Computed values

Compound & Space group & System & measured & Method & Calculated bandgap [eV] \\
\hline
SnGa$_{4}$As$_{2}$Se & #121 & - & - & r2SCAN0 & 1.81 \\
tricalcium dinitride & #164 & -2.4% isotropic strain within the (10$\bar{1}$0) plane & unstrained Ca3N2 (α, anti-bixbyite, Ia-3): band gap = 1.55 eV & HSE06 hybrid DFT & 2.75 \\